Crystal  Space group  Method  Electronic density of states near the Fermi level (within about 0.2 eV) [states/eV per atom]  Average electron speed at the Fermi level [10⁵ m/s]  Direction-averaged Drude plasma frequency [eV]  Basal-plane Drude plasma energy ħω_p [eV]  ħω_p,c [eV]  Directionally averaged resistivity–mean free path product [10⁻¹⁶ Ω m²]
TaC2  P6/mmm  r²SCAN  0.427  7.946  10.03  10.14  9.819  4.639